Calculated properties

With PBEsol, we obtain for B2NP (P-4m2) a bulk elastic modulus of 232 GPa.
Calculations on Al4P3As (R-3m, rhombohedral) with PBEsol yield a bulk elastic modulus of 102 GPa.
With HSE06, we obtain for Sr3CaLi2 (P4/mmm, tetragonal) a bulk elastic modulus of 13 GPa.
With HSE06, we obtain for La3ZnCd2 (P4/mmm, tetragonal) a bulk elastic modulus of 45 GPa.
Calculations on HgSiS (Pmn21, orthorhombic) with r²SCAN yield a bulk elastic modulus of 21 GPa.
Calculations on InAlTe2 (Cc, monoclinic) with PET-OMAD-S (machine-learned potential) yield a bulk elastic modulus of 21 GPa.
Calculations on Zn7S4Se3 (R3m, rhombohedral) with PBEsol yield a bulk elastic modulus of 72 GPa.
With PBEsol, we obtain for HfSn2GeO8 (C2/m, monoclinic) a bulk elastic modulus of 206 GPa.
Calculations on Nb6NiGa (Pm-3, cubic) with PBEsol yield a bulk elastic modulus of 186 GPa.
With HSE06, we obtain for CsRbS (F-43m, cubic) a bulk elastic modulus of 17 GPa.
With PBEsol, we obtain for HfWSi (Ima2) a bulk elastic modulus of 209 GPa.
Calculations on Ca2AgIn (Fm-3m, cubic) with HSE06 yield a bulk elastic modulus of 36 GPa.